the aqueous cleavage of the Al-N bond of AlCl2(H2O)-NH2 (a cluster model of AlN) by H3PO4, 3 further explicit waters, etchant at 1 mol/L, a path on which the metal first binds the new group | ωB97M-V/SMD//B3LYP-D4 (remark: this method missed its lab check; the metal has fewer neighbors than in many solids, so may react far more easily than its film; the metal may hold too few waters; ωB97M-V's barriers on metals are below measured ones) | Gibbs free energy barrier at 25 °C (largest rise from the reactants or any preceding minimum): 64.5 kJ mol⁻¹ | log10(k_Eyring/s⁻¹) per bond at 25 °C with 1 mol/L etchant: 1.5
WO2(OH)-OWO2OH + NH2OH(aq) (W–O cleavage, attack via the etchant's O, WO3 cluster model), microsolvated by 3 additional H2O, etchant at 1 M, associative route (new group binds the metal first), not the lowest identified | r2SCAN-D4/SMD//B3LYP-D4 (remark: this method missed its lab check; the metal has fewer neighbors than in many solids, so may react far more easily than its film; the metal may hold too few waters; ωB97M-V's barriers on metals are below measured ones; forms with a further bridge, which can be much lower, were left out) | Gibbs free energy barrier at 25 °C (largest rise from the reactants or any preceding minimum): 43.0 kJ mol⁻¹
aqueous oxidation of the Si-Si bond of SiH(NH2)2-SiH3 (a cluster model of silicon-rich nitride) by H2O2, 3 more waters included explicitly, 1 mol dm⁻³ etchant, oxidation proceeds stepwise | ωB97M-V/C-PCM//B3LYP-D4 (remark: this method missed its lab check; rough, as its top isn't a saddle) | Gibbs free energy barrier at 25 °C (largest rise from the reactants or any preceding minimum): 64.8 kJ mol⁻¹ | log10(k_Eyring/s⁻¹) per bond at 25 °C with 1 mol/L etchant: 1.4
the aqueous cleavage of the Ta-O bond of TaO(OH)2-OTaO(OH)2 (a cluster model of Ta2O5) by HF, 3 further explicit waters, etchant at 1 mol/L, a path on which the metal first binds the new group | ωB97M-V/SMD//B3LYP-D4 (remark: this method missed its lab check; the metal has fewer neighbors than in many solids, so may react far more easily than its film; the metal may hold too few waters; ωB97M-V's barriers on metals are below measured ones; forms with a further bridge, which can be much lower, were left out) | Gibbs free energy barrier at 25 °C (largest rise from the reactants or any preceding minimum): 73.5 kJ mol⁻¹ | log10(k_Eyring/s⁻¹) per bond at 25 °C with 1 mol/L etchant: -0.1
cleavage of the Zr–O bond by aqueous OH⁻ in the Zr(OH)2F-OZr(OH)3 cluster model of ZrO2, hydrolysis in 1 M etchant with 3 extra explicit solvent waters | PBE0-D3(BJ)/SMD//B3LYP-D4 (remark: this method missed its lab check; the metal has fewer neighbors than in many solids, so may react far more easily than its film; the metal may hold too few waters; ωB97M-V's barriers on metals are below measured ones; forms with a further bridge, which can be much lower, were left out) | Gibbs free energy barrier at 25 °C (largest rise from the reactants or any preceding minimum): 45.3 kJ mol⁻¹
H3PO4-assisted hydrolysis of the Si-O bond of Si(C6H5)(OH)2-OSiH3 in water (cluster model of a low-k film or silane monolayer), 3 additional explicit water molecules, 1 M etchant, associative mechanism | LC-ωPBE-D3(BJ)/SMD//B3LYP-D4 (remark: this method missed its lab check) | Gibbs free energy barrier at 25 °C (largest rise from the reactants or any preceding minimum): 80.5 kJ mol⁻¹ | log10(k_Eyring/s⁻¹) per bond at 25 °C with 1 mol/L etchant: -1.3
aqueous-phase oxidation of InCl2(H2O)-SbH2 (a model cluster for InSb) with Br2 at the In-Sb bond, 3 additional explicit water molecules, 1 M etchant, single-step oxidation, alternative to the lowest pathway found | PBE0-D3(BJ)/SMD//B3LYP-D4 (remark: this method missed its lab check; the metal has fewer neighbors than in many solids, so may react far more easily than its film; the metal may hold too few waters; ωB97M-V's barriers on metals are below measured ones) | Gibbs free energy barrier at 25 °C (largest rise from the reactants or any preceding minimum): 16.6 kJ mol⁻¹
aqueous-phase scission of the Si-C linkage by HF with H3O⁺ in the Si(OSiH3)(OH)2-CH3 cluster representing a low-κ organosilicate dielectric, reactants plus 3 explicit H2O, preformed etchant complex conc. 1 M, associative mechanism | ωB97M-V/SMD//B3LYP-D4 (remark: this method missed its lab check) | Gibbs free energy barrier at 25 °C (largest rise from the reactants or any preceding minimum): 157.8 kJ mol⁻¹ | log10 of the per-bond transition state theory rate in s⁻¹ at 25 °C with 1 M preformed etchant complex: -14.9
aqueous-phase attack of the H2PO4⁻ ion that cleaves the Si–N bond of Si(NH2)(OH)2-NHSiH3 (a cluster representing silicon nitride), 3 additional explicit water molecules, 1 M etchant, associative pathway, not the lowest path found | r2SCAN-D4/SMD//B3LYP-D4 (remark: this method missed its lab check; ωB97M-V's Si-N barriers are far below those from measured etch rates) | Gibbs free energy barrier at 25 °C (largest rise from the reactants or any preceding minimum): 39.5 kJ mol⁻¹
aqueous etching reaction in which HF acts with H3PO4 to split the Si–N bond of Si(NH2)(OH)2-NHSiH3 (a model cluster for Si3N4), explicit solvation by 3 extra waters, 1 molar etchant in preassociated form, associative channel, distinct from the lowest channel identified | LC-ωPBE-D3(BJ)/SMD//B3LYP-D4 (remark: this method missed its lab check; rough, as a constrained structure stands in for a saddle; ωB97M-V's Si-N barriers are far below those from measured etch rates) | Gibbs free energy barrier at 25 °C (largest rise from the reactants or any preceding minimum): 29.4 kJ mol⁻¹
the aqueous cleavage of the Ge-O bond of Ge(GeH3)(OH)2-OGeH3 (a cluster model of germanium's native oxide) by H2O2 (keeping its O-O bond), 3 further explicit waters, etchant at 1 mol/L, associative path | ωB97M-V/SMD//B3LYP-D4 (remark: this method missed its lab check) | Gibbs free energy barrier at 25 °C (largest rise from the reactants or any preceding minimum): 82.5 kJ mol⁻¹ | log10(k_Eyring/s⁻¹) per bond at 25 °C with 1 mol/L etchant: -1.7 | log_10 of the second-order transition-state theory rate constant per bond in M⁻¹ s⁻¹ (25 °C, dilute limit): -1.7
aqueous H2O2 oxidation, with NH3 participating, of the Si–Ge bond in a cluster mimicking SiGe (SiH(GeH3)(OH)-GeH3), 3 additional explicit water molecules, 1 M preassociated etchant, stepwise oxidation | LC-ωPBE-D3(BJ)/SMD//B3LYP-D4 (remark: this method missed its lab check; ωB97M-V's barriers for Ge and SiGe are far above those from measured etch rates) | Gibbs free energy barrier at 25 °C (largest rise from the reactants or any preceding minimum): 67.6 kJ mol⁻¹ | log10 of the per-bond transition state theory rate in s⁻¹ at 25 °C with 1 M preformed etchant complex: 1.0